Calculated properties

| crystal | space group | system | functional | D(E) averaged from about 0.2 eV below to about 0.2 eV above E_F [states/eV per atom] |
|---|---|---|---|---|
| Ni3Ag3Al2 | R3m | at 20 GPa | r²SCAN | 0.451 |